Calculated properties

Task: estimate the PBEsol result for the silicon adatom on the silicon-terminated (021) face of C49-phase ZrSi2 (most stable of the surface-atom displacements tried in the original surface cell) (remark: not checked against measurements; uses lower magnetic states in which it wasn't relaxed).
Answer: 300 °C effective formation energy referred to the bulk crystal at stoichiometry 0.22 eV

Q: What does r2SCAN give for V vacancy in VSi2 (P6222) (remark: this method missed its lab check on diffusion in compounds; uses lower magnetic states in which it wasn't relaxed)?
A: The effective defect formation energy in the stoichiometric compound at 300 °C is 2.09 eV.

Task: estimate the RPBE result for a vacancy on the zirconium sublattice in hexagonal Zr4Al3 (P6/mmm) (remark: the same calculation in r2SCAN missed its lab check on diffusion in compounds).
Answer: effective defect formation energy in the stoichiometric compound at 300 °C 2.04 eV

Task: estimate the PBEsol result for the Al vacancy on Al/Ta-terminated D022 Al3Ta(112) (ideal bulk-truncated surface) (remark: not checked against measurements; its lowest form is Ta vacancy plus Ta on Al's site).
Answer: 300 °C effective formation energy referred to the bulk crystal at stoichiometry 1.17 eV

Q: What does PBEsol give for the Ca adatom on Ca-terminated CrB-type CaSi(110) (ideal cut, lowest-energy termination) (remark: not checked against measurements; this ideal face wouldn't be stable in equilibrium)?
A: The 300 °C effective formation energy referred to the bulk crystal at stoichiometry is 0.16 eV.

Q: What does PBEsol give for the Ni adatom on Ni-terminated δ-Ni2Si(100) (ideal surface with the energetically preferred termination) (remark: not checked against measurements)?
A: The 300 °C effective formation energy referred to the bulk crystal at stoichiometry is 0.44 eV.

Task: estimate the PBEsol result for the osmium vacancy on the Os/Si-terminated (110) face of OsSi in the CsCl structure (ideal bulk-truncated surface) (remark: not checked against measurements; this ideal face wouldn't be stable in equilibrium).
Answer: 300 °C effective formation energy referred to the bulk crystal at stoichiometry 0.29 eV

Q: What does r2SCAN give for the Nb adatom on Al/Nb-terminated D022 Al3Nb(112) (ideal bulk-truncated surface) (remark: not checked against measurements; its lowest form is Nb on Al's site plus Al adatom; uses lower magnetic states in which it wasn't relaxed)?
A: The 300 °C effective formation energy referred to the bulk crystal at stoichiometry is 2.33 eV.

Task: estimate the RPBE result for the W adatom on Si-terminated W5Si3-type W5Si3(110) (ideal bulk-truncated surface) (remark: not checked against measurements; its lowest form is W on Si's site plus Si adatom; uses lower magnetic states in which it wasn't relaxed; another, rearranged cut of this plane is lower).
Answer: 300 °C effective formation energy referred to the bulk crystal at stoichiometry 0.97 eV

Task: estimate the RPBE result for an aluminum interstitial in orthorhombic Al3Ni (Pnma) (remark: not checked against measurements; its lowest form is Al on Ni's site plus Ni interstitial).
Answer: effective defect formation energy in the stoichiometric compound at 300 °C 1.84 eV and pair binding energy (Al on Ni's site and Ni interstitial, positive if bound) 0.71 eV

Q: What does RPBE give for the Mo adatom on Si-terminated A15 Mo3Si(111) (ideal surface with the energetically preferred termination) (remark: not checked against measurements; its lowest form is Mo on Si's site plus Si adatom; this ideal face wouldn't be stable in equilibrium)?
A: The 300 °C effective formation energy referred to the bulk crystal at stoichiometry is 0.53 eV.

Q: What does PBEsol give for a nickel interstitial in cubic Ni3Si (Pm-3m) (remark: not checked against measurements)?
A: The effective defect formation energy in the stoichiometric compound at 300 °C is 3.58 eV.

Task: estimate the RPBE result for a vacancy on the titanium sublattice in orthorhombic TiSi (Pnma) (remark: the same calculation in r2SCAN missed its lab check on diffusion in compounds).
Answer: effective defect formation energy in the stoichiometric compound at 300 °C 2.09 eV

Q: What does r2SCAN give for the Lu adatom on the Lu-terminated (010) surface of CrB-type LuSi (ideal surface with the energetically preferred termination) (remark: not checked against measurements; uses lower magnetic states in which it wasn't relaxed; this ideal face wouldn't be stable in equilibrium)?
A: The 300 °C effective formation energy referred to the bulk crystal at stoichiometry is 2.38 eV.

Q: What does RPBE give for the Al adatom on Al-terminated L12 Al3Zr(110) (ideal surface with the energetically preferred termination) (remark: not checked against measurements)?
A: The 300 °C effective formation energy referred to the bulk crystal at stoichiometry is 0.42 eV.

Q: What does r2SCAN give for a vacancy on the silicon sublattice in orthorhombic ScSi (Cmcm) (remark: this method missed its lab check on diffusion in compounds)?
A: The effective defect formation energy in the stoichiometric compound at 300 °C is 2.12 eV.

Q: What does RPBE give for the Cu adatom on Al/Cu-terminated D513 Cu2Al3(11-20) (ideal bulk-truncated surface) (remark: not checked against measurements; this ideal face wouldn't be stable in equilibrium)?
A: The 300 °C effective formation energy referred to the bulk crystal at stoichiometry is -0.02 eV.

Q: What does RPBE give for the Ni vacancy on Ni/Si-terminated fluorite NiSi2(110) (ideal cut) (remark: not checked against measurements; its lowest form is Si vacancy plus Si on Ni's site; which defect holds an off-stoichiometry is unsure; this ideal face wouldn't be stable in equilibrium)?
A: The 300 °C effective formation energy referred to the bulk crystal at stoichiometry is 0.04 eV.

Q: What does RPBE give for interstitial Hf in HfSi (Pnma) (remark: not checked against measurements; its lowest form is Hf on Si's site plus Si interstitial)?
A: The effective defect formation energy in the stoichiometric compound at 300 °C is 7.37 eV and the pair binding energy (Hf on Si's site and Si interstitial, positive if bound) is 1.94 eV.

Q: What does PBEsol give for the Si adatom on Rh-terminated Pnma Rh2Si(100) (ideal surface with the energetically preferred termination) (remark: not checked against measurements)?
A: The 300 °C effective formation energy referred to the bulk crystal at stoichiometry is 1.29 eV.

Task: estimate the PBEsol result for the Si adatom on Ru/Si-terminated Pnma Ru2Si(100) (ideal cut, lowest-energy termination) (remark: not checked against measurements; this ideal face wouldn't be stable in equilibrium).
Answer: 300 °C effective formation energy referred to the bulk crystal at stoichiometry -0.44 eV

Q: What does PBEsol give for atomic Si adsorbed on the Ru/Si-terminated (110) facet of RuSi (structure type CsCl) (ideal bulk-truncated surface) (remark: not checked against measurements)?
A: The 300 °C effective formation energy referred to the bulk crystal at stoichiometry is 0.35 eV.

Task: estimate the RPBE result for the Hf adatom on the C49 HfSi2(001) slab ending in a mixed Hf–Si layer (ideal bulk-truncated surface) (remark: not checked against measurements; its lowest form is Hf on Si's site plus Si adatom; uses lower magnetic states in which it wasn't relaxed; this ideal face wouldn't be stable in equilibrium).
Answer: 300 °C effective formation energy referred to the bulk crystal at stoichiometry 2.07 eV

Task: estimate the RPBE result for V_La on LaSi2(112) (ThSi2 prototype, Si termination) (ideal surface with the energetically preferred termination) (remark: not checked against measurements; this ideal face wouldn't be stable in equilibrium).
Answer: 300 °C effective formation energy referred to the bulk crystal at stoichiometry 0.40 eV